First-principles data

A Pd substitutional on Hf in m-HfO$_{2}$ (μ$_{tot}$(q = -1) = 1 μB, μ$_{tot}$(q = -2) = 0 μB, q = -1 in a metastable atomic configuration) was studied in r2SCAN (remark: a lower electronic state was found; the host also self-traps holes; such energies were too low in their lab check), where its vertical photoluminescence energy for hole capture at charge -2 equals 0.57 eV and its Franck-Condon photoionization energy for hole release from charge -1 equals 3.14 eV.